Calculated properties

hydroxylated α-cristobalite SiO2(101) (single silanols, 4.9 OH/nm²), band of the rock of CH3 bonded to Si (mixed with the symmetric Si-C stretch of CH3 bonded to Si; Si-O stretch of O bonded to C and Si; the 2nd highest in wavenumber of 3 such; 2 modes per cell) at the reacting site after the step O-H* + SiMe3(OMe) → O-SiMe2(OMe)* + CH4, 1.6 nm² per periodic cell by rev-vdW-DF2 (remark: such values missed their lab check in r2SCAN+rVV10; the product may have lower forms) -> intensity-weighted mean harmonic frequency 712 cm-1